We ran DFT (r2SCAN) on Y2MgAu4Zn3 intermetallic [No. 115] and found that its reflectance (450 nm) is 46 %, its reflectance (550 nm) is 65 %, its reflectance (633 nm) is 75 % and its reflectance (650 nm) is 76 %.

We ran DFT (r2SCAN) on Ca2Au4InGa3 intermetallic [No. 115] and found that its reflectance (450 nm) is 63 %, its reflectance (550 nm) is 70 %, its reflectance (633 nm) is 67 % and its reflectance (650 nm) is 65 %.

When Ag2Au2Ga3 [C2/m] is calculated with DFT (r2SCAN), the reflectance (450 nm) is 67 %, the reflectance (550 nm) is 69 %, the reflectance (633 nm) is 68 % and the reflectance (650 nm) is 69 %.

We ran DFT (r2SCAN) on Zr2MoZn intermetallic [No. 123] and found that its reflectance (450 nm) is 51 %, its reflectance (550 nm) is 48 %, its reflectance (633 nm) is 48 % and its reflectance (650 nm) is 49 %.

When Sc3Cu2Au intermetallic [No. 123] is calculated with DFT (r2SCAN), the reflectance (450 nm) is 28 %, the reflectance (550 nm) is 35 %, the reflectance (633 nm) is 49 % and the reflectance (650 nm) is 51 %.

When SrCaAu intermetallic [No. 107] is calculated with DFT (r2SCAN), the reflectance (450 nm) is 45 %, the reflectance (550 nm) is 77 %, the reflectance (633 nm) is 76 % and the reflectance (650 nm) is 75 %.

When Pt6AgZn10 intermetallic [No. 162] is calculated with DFT (r2SCAN), the reflectance (450 nm) is 55 %, the reflectance (550 nm) is 64 %, the reflectance (633 nm) is 76 % and the reflectance (650 nm) is 78 %.

We ran DFT (r2SCAN) on strontium platinum indium germanide (SrPt2InGe) [No. 11] and found that its reflectance (450 nm) is 50 %, its reflectance (550 nm) is 62 %, its reflectance (633 nm) is 60 % and its reflectance (650 nm) is 60 %.